With LDA, we obtain for O-deficient, Cr-doped monoclinic Hf<sub>0.5</sub>Zr<sub>0.5</sub>O<sub>2</sub> (P21/c), 18.8% of cation sites holding Cr and 4.69% of O sites empty for charge neutrality (stress-free, one quasi-random Hf13Zr13Cr6O61 cell) (remark: not checked against measurements) a middle pseudocubic lattice parameter of 5.053 Å and a longest pseudocubic axis of 5.211 Å.